Calculated properties

formula, space group, case, functional, remark, result
wurtzite AlN, P63mc, "N on Al's site, charge +3, Cs symmetry, local vibrational mode: the 2nd highest of 2", r²SCAN, -, change in harmonic vibrational frequency on ¹⁵N labelling of the ¹⁴N atom of the defect -22.5 cm-1
hafnium oxide (HfO2), Pca21, "N–Zr defect pair (NO–ZrHf), charge +3, at a 3-fold site of O, C1 symmetry, local vibrational mode: the 2nd highest of 2, mainly a stretch of O-N", r²SCAN, "its lab check passed, but had no case like this; may lie within the host's longitudinal optical band", change in harmonic vibrational frequency on ¹⁵N labelling of the ¹⁴N atom of the defect -16.2 cm-1; harmonic wavenumber shift Δν for ¹⁸O-for-¹⁶O substitution at one oxygen atom 1.46 Å from the defect's nitrogen -11.9 cm-1